DFT results

r2SCAN meta-GGA gives PbS (110) in Fm-3m (16.9 Å slab, with a stepped cut in a cell of 5.98 × 8.45 Å, for the Pb atom 1.85 Å below the outermost atom) (remark: may depend on the slab's thickness) a Bader charge of 1.03 e and a shortest Pb-S distance of 2.73 Å. r2SCAN meta-GGA gives TaC (111) in Fm-3m (15.5 Å slab, with a stepped cut in a cell of 6.31 × 6.31 Å at 60°, on one of the slab's two faces, for the Ta atom 1.18 Å below the outermost atom) a Bader charge of 1.67 e and a shortest Ta-C distance of 2.076 Å.